Simulation summary

Formula	Space group	Case	Functional	Remark	Result
Au	-	(110) slab, ca. 9 Å thick, outermost gold exchanged for copper	PBEsol	-	average nearest-neighbor distance ⟨dNN⟩ 2.567 Å
AlBN₂	P3m1, #156	(112̄0) face, 7.1 Å thick film	vdW-DF-cx	doubtful: it includes the strain energy of another functional's geometry	specific surface energy 1.41 J m-2
TiZrSnS₆	-	two-dimensional structure	PBEsol	-	electron affinity 5.63 eV
Cs₂Pb₂Br₃Cl₃	Fmmm, #69	-	r2SCAN	-	volume 39.1 A^3/atom